Simulation summary

With G0W0@r2SCAN, we obtain for AsPPt (P2$_{1}$3) a G0W0-corrected r2SCAN minimum direct band gap of 1.71 eV and a lowest direct bandgap relative to the fundamental bandgap (one-shot GW from r2SCAN) of 0.62 eV. With G0W0@r2SCAN, we obtain for tin(II) chloride fluoride (P2$_{1}$/m) (start: r²SCAN) a G0W0-corrected r2SCAN minimum direct band gap of 5.34 eV and a lowest direct bandgap relative to the fundamental bandgap (one-shot GW from r2SCAN) of 0.28 eV. With G0W0@r2SCAN, we obtain for Ag$_{2}$KPS$_{4}$ (I$\bar{4}$2m) a G0W0-corrected r2SCAN minimum direct band gap of 3.22 eV and a lowest direct bandgap relative to the fundamental bandgap (one-shot GW from r2SCAN) of 0.72 eV. With G0W0@r2SCAN, we obtain for alpha-germanium telluride (R3m) (start: r²SCAN) a G0W0-corrected r2SCAN minimum direct band gap of 1.01 eV and a lowest direct bandgap relative to the fundamental bandgap (one-shot GW from r2SCAN) of 0.25 eV. Calculations on ordered GeI$_{1.5}$Br$_{0.5}$ (R$\bar{3}$m) (start: r²SCAN) with G0W0@r2SCAN yield a G0W0-corrected r2SCAN minimum direct band gap of 2.79 eV and a lowest direct bandgap relative to the fundamental bandgap (one-shot GW from r2SCAN) of 0.04 eV. With G0W0@r2SCAN, we obtain for AlBr$_{6}$Y (R3) (start: r²SCAN) a G0W0-corrected r2SCAN minimum direct band gap of 6.10 eV and a lowest direct bandgap relative to the fundamental bandgap (one-shot GW from r2SCAN) of 0.02 eV. Calculations on Cs$_{2}$HfS$_{3}$ (Cmcm) with G0W0@r2SCAN yield a G0W0-corrected r2SCAN minimum direct band gap of 3.63 eV and a lowest direct bandgap relative to the fundamental bandgap (one-shot GW from r2SCAN) of 0.00 eV. With G0W0@r2SCAN, we obtain for CaLa$_{3}$N$_{3}$O (R3m) a G0W0-corrected r2SCAN minimum direct band gap of 1.86 eV and a lowest direct bandgap relative to the fundamental bandgap (one-shot GW from r2SCAN) of 0.00 eV. Calculations on KBr2(ClO2) (C2) with G0W0@r2SCAN yield a G0W0-corrected r2SCAN minimum direct band gap of 2.87 eV and a lowest direct bandgap relative to the fundamental bandgap (one-shot GW from r2SCAN) of 0.01 eV. With G0W0@r2SCAN, we obtain for Cl$_{2}$HfO$_{5}$ (I2$_{1}$2$_{1}$2$_{1}$) a G0W0-corrected r2SCAN minimum direct band gap of 5.49 eV and a lowest direct bandgap relative to the fundamental bandgap (one-shot GW from r2SCAN) of 0.15 eV. Calculations on beta-stannous fluoride (start: r²SCAN) with G0W0@r2SCAN yield a G0W0-corrected r2SCAN minimum direct band gap of 6.16 eV and a lowest direct bandgap relative to the fundamental bandgap (one-shot GW from r2SCAN) of 0.56 eV. Calculations on GaLu$_{3}$O$_{6}$ (R$\bar{3}$) (start: r²SCAN) with G0W0@r2SCAN yield a G0W0-corrected r2SCAN minimum direct band gap of 6.37 eV and a lowest direct bandgap relative to the fundamental bandgap (one-shot GW from r2SCAN) of 0.15 eV.